Simulation summary

Compound & Symmetry & Case & Method & Remark & Result \\
\hline
AlTi$_5$Sb$_2$ & I4/mcm & - & r2SCAN & - & V/N 17.8 Å^3/atom \\
Sc2InS & R-3m & - & PBEsol & - & E$_{form}$ -1.26 eV/atom \\
Ga5AlN3As3 & P31m & - & r2SCAN+SOC & - & D(E) averaged from about 0.4 eV below to about 0.4 eV above E$_F$ 0.105 states/eV per atom \\
CsInBr3 & R-3 & - & MACE-MPA-0 (machine-learned potential) & - & E$_{form}$ -1.39 eV/atom \\
Sr2Cu2HfSe5 & C2/m & (010) surface, 6.0 Å film & PBEsol & - & work function Φ 4.20 eV \\
AgPd$_2$Sc$_4$ & - & (0001) slab, film thickness ~15 Å, plane indexed on the ordered lattice, Zr replacing the outermost Sc atoms & PBEsol & - & work function Φ 2.84 eV \\
Ti8MnFe5Pd2 & I4/mmm & - & BEEF-vdW & - & magnetization M 0.02 μ_B/atom \\
RuV$_2$Ti(110) surface & F-43m & 6.4 Å thick film & HSE06 & - & calculated electronic band gap 0.00 eV \\
Al$_2$PdPt$_8$(001) surface & C2/m & 11.9 Å thick film & optB88-vdW & - & D(E) averaged from about 0.2 eV below to about 0.2 eV above E$_F$ 0.833 states/eV per atom \\
Ta$_3$Ba$_4$NaO$_{12}$ & Im-3m & - & r2SCAN & doubtful & harmonic mean of the directional hole effective masses 3.416 mₑ \\
CsZnInP2 & C2/m & (100) surface, 13.3 Å film & HISS+SOC & - & calculated E$_g$ (direct) 1.672 eV \\
Ta2O5 & Cmmm & neutral C interstitial, 28-atom cell & r2SCAN & - & greatest distance moved by any host atom 0.661 Å \\